Simulation summary

Task: estimate the r²SCAN result for lithium calcium germanate in I-42m.
Answer: rms thermal displacement of O atoms parallel to c at 298 K 0.099 Å and u_rms of O perpendicular to c at 298 K 0.080 Å

Task: estimate the r2SCAN+rVV10 result for C4H8Cl2CoO2 in C2/c.
Answer: square root of the a-axis mean-square displacement of Cl at 298 K 0.141 Å, root-mean-square displacement of chlorine atoms along b at 298 K 0.129 Å and rms thermal displacement of Cl atoms parallel to c at 298 K 0.131 Å

Task: estimate the r²SCAN result for BaSi(PO4)2 in C2/m.
Answer: square root of the a-axis mean-square displacement of P at 298 K 0.062 Å, root-mean-square displacement of phosphorus atoms along b at 298 K 0.059 Å, rms thermal displacement of P atoms parallel to c at 298 K 0.063 Å, square root of the a-axis mean-square displacement of O at 298 K 0.085 Å, root-mean-square displacement of oxygen atoms along b at 298 K 0.087 Å and rms thermal displacement of O atoms parallel to c at 298 K 0.084 Å

Q: What does r²SCAN give for Cu4ZnFeGe2S8 in Amm2?
A: The square root of the a-axis mean-square displacement of S at 298 K is 0.091 Å, the root-mean-square displacement of sulfur atoms along b at 298 K is 0.092 Å and the rms thermal displacement of S atoms parallel to c at 298 K is 0.090 Å.

Task: estimate the r²SCAN result for GeO4Ti in I-4m2.
Answer: rms thermal displacement of Ti atoms parallel to c at 298 K 0.056 Å, u_rms of Ti perpendicular to c at 298 K 0.058 Å, rms thermal displacement of Ge atoms parallel to c at 298 K 0.055 Å, u_rms of Ge perpendicular to c at 298 K 0.058 Å, rms thermal displacement of O atoms parallel to c at 298 K 0.066 Å and u_rms of O perpendicular to c at 298 K 0.079 Å

Task: estimate the r2SCAN+rVV10 result for SeSr3Te2 in P-3m1.
Answer: rms thermal displacement of Sr atoms parallel to c at 298 K 0.104 Å, u_rms of Sr perpendicular to c at 298 K 0.103 Å, rms thermal displacement of Te atoms parallel to c at 298 K 0.100 Å, u_rms of Te perpendicular to c at 298 K 0.101 Å, rms thermal displacement of Se atoms parallel to c at 298 K 0.103 Å and u_rms of Se perpendicular to c at 298 K 0.100 Å

Task: estimate the r2SCAN+U result for AlCuFeO4 in P4122.
Answer: rms thermal displacement of Cu atoms parallel to c at 298 K 0.144 Å, u_rms of Cu perpendicular to c at 298 K 0.071 Å, rms thermal displacement of Fe atoms parallel to c at 298 K 0.070 Å, u_rms of Fe perpendicular to c at 298 K 0.069 Å, rms thermal displacement of Al atoms parallel to c at 298 K 0.065 Å and u_rms of Al perpendicular to c at 298 K 0.063 Å

Q: What does r2SCAN+rVV10 give for K2GeSe3 in P-1?
A: The square root of the a-axis mean-square displacement of Se at 298 K is 0.162 Å, the root-mean-square displacement of selenium atoms along b at 298 K is 0.162 Å and the rms thermal displacement of Se atoms parallel to c at 298 K is 0.158 Å.

Q: What does r²SCAN give for Ca2HfN4Zr in P2/m?
A: The square root of the a-axis mean-square displacement of Zr at 298 K is 0.059 Å, the root-mean-square displacement of zirconium atoms along b at 298 K is 0.058 Å, the rms thermal displacement of Zr atoms parallel to c at 298 K is 0.059 Å, the square root of the a-axis mean-square displacement of N at 298 K is 0.065 Å, the root-mean-square displacement of nitrogen atoms along b at 298 K is 0.065 Å and the rms thermal displacement of N atoms parallel to c at 298 K is 0.064 Å.

Task: estimate the r²SCAN result for TlTi2(PO4)3 in R-3c.
Answer: rms thermal displacement of O atoms parallel to c at 298 K 0.098 Å and u_rms of O perpendicular to c at 298 K 0.107 Å

Task: estimate the r2SCAN+rVV10 result for silver hydrosulfide in Aem2.
Answer: square root of the a-axis mean-square displacement of S at 298 K 0.205 Å, root-mean-square displacement of sulfur atoms along b at 298 K 0.230 Å and rms thermal displacement of S atoms parallel to c at 298 K 0.189 Å

Task: estimate the r2SCAN+rVV10 result for Bi2Se4Sn in R-3m.
Answer: rms thermal displacement of Bi atoms parallel to c at 298 K 0.149 Å, u_rms of Bi perpendicular to c at 298 K 0.108 Å, rms thermal displacement of Sn atoms parallel to c at 298 K 0.153 Å, u_rms of Sn perpendicular to c at 298 K 0.112 Å, rms thermal displacement of Se atoms parallel to c at 298 K 0.137 Å and u_rms of Se perpendicular to c at 298 K 0.100 Å

Q: What does r²SCAN give for As2CaCuO7 in P21/c?
A: The square root of the a-axis mean-square displacement of As at 298 K is 0.073 Å, the root-mean-square displacement of arsenic atoms along b at 298 K is 0.070 Å, the rms thermal displacement of As atoms parallel to c at 298 K is 0.075 Å, the square root of the a-axis mean-square displacement of O at 298 K is 0.103 Å, the root-mean-square displacement of oxygen atoms along b at 298 K is 0.093 Å and the rms thermal displacement of O atoms parallel to c at 298 K is 0.108 Å.

Q: What does r2SCAN+rVV10 give for BaGd2Se4 in Pnma?
A: The square root of the a-axis mean-square displacement of Se at 298 K is 0.099 Å, the root-mean-square displacement of selenium atoms along b at 298 K is 0.091 Å and the rms thermal displacement of Se atoms parallel to c at 298 K is 0.098 Å.

Task: estimate the r2SCAN+rVV10 result for MnSnTe2 in R-3m.
Answer: rms thermal displacement of Mn atoms parallel to c at 298 K 0.124 Å, u_rms of Mn perpendicular to c at 298 K 0.114 Å, rms thermal displacement of Sn atoms parallel to c at 298 K 0.116 Å, u_rms of Sn perpendicular to c at 298 K 0.115 Å, rms thermal displacement of Te atoms parallel to c at 298 K 0.105 Å and u_rms of Te perpendicular to c at 298 K 0.102 Å

Task: estimate the r²SCAN result for Cr8GaS16Zn3 in R3m.
Answer: rms thermal displacement of S atoms parallel to c at 298 K 0.077 Å and u_rms of S perpendicular to c at 298 K 0.077 Å